At the DFT (r2SCAN) level, Mg on Ti's site in amorphous TiSi (mean over sites) (remark: not checked against measurements; a learned potential made the glass) shows an E_sub with μ_Mg and μ_Ti set to the bulk elements of 1.34 eV.